Simulation summary

lead zirconate (Pbam, No. 55), lead-site niobium, 4h Wyckoff site, 8 O neighbours, mean distance 2.73 Å / r²SCAN / QTAIM charge of the Nb atom with the defect in the +3 charge state 2.83 e / QTAIM charge of the Nb atom with the defect in the +1 charge state 2.00 e / QTAIM charge of the Nb atom with the defect in the -5 charge state 0.85 e